Calculated properties

- clean Ru(0001), band of the up-and-down vibration of H bonded to three Ru (one mode per cell) at the reacting site before the step NMe2* + H* → HNMe2 (earlier: HNMe2 dissociates at a bond to H), 1.0 nm² supercell: rev-vdW-DF2 (remark: not checked against measurements) infrared intensity (per cell, field normal to the surface) 0.0 km/mol